We ran r2SCAN+D3(BJ) on Al₅Ga intermetallic (Cmmm) and found that its cell volume per atom is 15.7 Å³ per atom.